optB88-vdW on rev-vdW-DF2 geometries predicts that an ordered monolayer of the amine C12H27N (R-NH2 → RNH2*, R = dodecyl) on bare rutile SnO2(110) (remark: this kind of calculation missed its lab check; sensitive to the slab's thickness; at one density or more, not every molecule is bonded to the surface) has a packing density with the lowest energy per molecule (out of 2.33, 3.11 and 4.66) of 2.33 molecules/nm².

DFT-r2SCAN gives F(i)-Be(Si) in 4H-SiC (4H polytype, charge -1, C1 symmetry, local vibrational mode: the 4th highest of 5, mostly of atoms other than the defect's F and Be, in a phonon gap) a share of the mode's kinetic energy (on a C 1.84 Å from the defect's Be) of 0.46, a share of the mode's kinetic energy (on a C 1.80 Å from the defect's Be) of 0.08, a share of the mode's kinetic energy (on a C 1.45 Å from the defect's F) of 0.05, a share of the mode's kinetic energy (on a C 1.87 Å from the defect's Be) of 0.04 and a share of the mode's kinetic energy (on the defect's Be) of 0.03.

DFT-r2SCAN gives a Zn atom (bonded to 4 O; 3.84 Å from the defect) at an O vacancy with one H 2.2 Å away (charge -1; as H on metal; the missing O was bonded to 2 Ga and 1 Zn; the metals nearest to the vacant site are Ga at 1.6 Å, Ga at 1.6 Å, Zn at 2.1 Å, Ga at 3.2 Å and Zn at 3.4 Å) in a-InGaZnO4 (cooling rate 3 K/ps) (remark: not checked against measurements; a learned potential made the glass; metals trap two of the electrons, and in HSE06 such forms are almost never as stable as charge +1; without the cell's charged background, about 0.2 eV higher per unit of positive charge; with the core hole its sign may differ) an initial-state Zn 1s binding-energy shift (relative to its element's mean in the defect-free film) of 0.07 eV and an initial-state Zn 1s binding-energy shift (relative to the same atom without the defect) of -0.01 eV.

DFT-HSE06 predicts that a Si vacancy near the interface of SiO2 on Si(001) (model 3) (3.4 Å into the Si from interface 1, at a site bonded to 4 Si) (remark: one site in one model; a nearby site is lower; a lower state of another sort isn't counted; includes a wider rearrangement of the stack; this method missed its lab check) has an effective correlation energy U (charge -1) of 0.38 eV.

LAK on r²SCAN geometries predicts that an O atom (bonded to 3 Zn; to 4 Zn without the defect; 2.60 Å from the defect) at interstitial H (charge +1; as a hydroxyl; nearest metals Zn at 2.3 Å, Zn at 2.4 Å, Zn at 2.5 Å, Zn at 2.8 Å and In at 3.3 Å) in amorphous In-Zn oxide (In:Zn = 1:3) (remark: such values missed their lab check; a learned potential made the glass; includes a lasting rearrangement of the glass) has a quadrupole coupling C_Q of ¹⁷O of 4.67 MHz.

rev-vdW-DF2//r²SCAN+rVV10 predicts that the etch step (*Si)2SiBr2 + HF(g) → (*Si)SiBr2F + *SiH (HF breaking the Si-Si back bond; once the site has reacted with 1 Br2) on Br-terminated Si(100)-(2×1) (one Br per dimer atom) (1.18 nm² slab model) (remark: r2SCAN+rVV10 missed its lab check on barriers; includes the strain of a crowded layer; one ligand starts as a bridge to another atom) has an activation barrier (from the adsorbed state) of 1.69 eV, a transition-state energy (relative to the separated reactants) of 1.51 eV and a reverse barrier of 2.11 eV.

r²SCAN+rVV10 gives the reaction P=O + H2 → P(H)-OH of one molecule with one P=O bond in phosphosilicate glass with one P to eight Si (modelled as Si32P4O74) (at one 1.45 Å bond picked as typical, with the attacked P bonded to O at 1.45, O at 1.55, O at 1.58 and O at 1.58 Å, and the double bond's O to 1 P) (remark: the glass is a bond-switching model) a theoretical gap of the cell at Γ (before the molecule comes) of 5.48 eV, a theoretical gap of the cell at Γ (with the molecule beside it, before it reacts) of 5.53 eV, a theoretical gap of the cell at Γ (at the transition state) of 4.43 eV and a theoretical gap of the cell at Γ (in the product) of 5.54 eV.

HSE06-D3(BJ)//r²SCAN+rVV10 gives the etch step (*N)2SiF2 + HCl(g) + NH3(g) → (*N)SiClF2 + *NH + NH3(g) (HCl breaking the Si-N back bond, with NH3 as the proton's relay; once the site has reacted with 1 HF; the site also has a dative bond to *NH2) on β-Si3N4(0001) with 6.0 × 10¹⁴ NH2/cm² and 6.0 × 10¹⁴ NH/cm² (1.50 nm² slab model) (remark: not checked against measurements; a better way to the gas may need less; other bonds change too) a desorption energy of the gaseous product of -0.03 eV.